DFT results

MoO2(NH2)Cl + NH3 → MoO2(NH2)2 + HCl (gas-phase protonolysis)
functional: PW6B95-D3(BJ)//ωB97X-D3(BJ)
remark: the same calculation in ωB97M-V missed its lab check on transition metals' reaction enthalpies
reaction enthalpy at 298 K: 63.3 kJ/mol

gas-phase ligand exchange Mo(CH2CHCH2)Cp(CO)2 + SiH3N(CH3)2 → Mo(N(CH3)2)Cp(CO)2 + SiH3CH2CHCH2
functional: PBE0-D3(BJ)//ωB97X-D3(BJ)
remark: not checked against measurements
reaction enthalpy at 298 K: 94.4 kJ/mol